Bi-doped m-ZrO2 (P21/c), 12.5 cat% Bi, with 3.12% compensating O vacancies (relaxed lattice parameters and positions (zero stress), one Zr28Bi4O62 SQS, no configurational averaging) was studied in r2SCAN+rVV10 (remark: the monoclinic phase is strongly distorted), where its Bader charge of Bi (average) equals 1.97 e, its Bader charge of Zr (average) equals 2.68 e and its Bader charge of O (average) equals -1.34 e.